First-principles data

| crystal | space group | functional | result |
|---|---|---|---|
| SrRu2Ge2 | I4/mmm | DFT-r2SCAN | α_sol (flat surface) 53 %; Q_LSP (−ε′/ε″) at 633 nm 0.00; reflectance at 633 nm 40 %; light transmittance τ_v of a layer of thickness 10 nm under daylight illumination 34 %; reflectance contrast between polarisations at 633 nm 16 points; average interband ε_2 from 800 to 2500 nm 26.9 |
| Pt3In5Bi | P3m1, trigonal | r2SCAN+rVV10 | α_sol (flat surface) 30 %; plasma frequency anisotropy ω_p,mid/ω_p,max along the principal axes 1 |